Calculated properties

formula	space group	method	atomic volume [Å³/atom]
PbZnSSe	P4/mmm	r²SCAN	23.1